Simulation summary

crystal & space group & functional & magnetic moment [μB/atom] \\
\hline
Ga₂TiO₅ & Cmcm & r2SCANh & 0.0 \\